| crystal | symmetry | theory | remark | result |
|---|---|---|---|---|
| monoclinic YScAl2O6 | #15 | r²SCAN | - | modulus of elasticity in shear 77 GPa; E 196 GPa |
| trigonal TiCr3Al2 | #164 | r²SCAN | - | magnetic moment 0.16 Bohr magnetons per atom |
| triclinic IrWSe5 | #1 | r²SCAN+rVV10 | the magnetic order is undecided | magnetic moment 0.02 Bohr magnetons per atom |
| monoclinic (BF3)(PF3) | #4 | r²SCAN+rVV10 | - | magnetic moment 0.00 Bohr magnetons per atom |
| tetragonal Al2C | #141 | r²SCAN | - | volume 12.1 Å^3/atom |
| cubic Cs2MgGe4(110) surface | #216 | r²SCAN | - | E_surf 0.39 J m-2 |
| KMn2H6 | Fm-3m | r²SCAN | - | magnetic moment 1.00 Bohr magnetons per atom |
| orthorhombic Ca2SnS4(001) surface | #55 | r²SCAN+rVV10 | - | E_surf 0.67 J m-2 |
| Y2ScZrO5N | P31m | r²SCAN | - | bulk elastic modulus 170 GPa |
| monoclinic La2SiO4 | #7 | r²SCAN | - | computed smallest direct band-gap energy E_g,dir 1.18 eV |
| monoclinic SbAsTe2Se | #12 | r²SCAN+rVV10 | - | bulk elastic modulus 28 GPa |
| orthorhombic CdBe2O3 | #29 | r²SCAN | - | volume 9.0 Å^3/atom |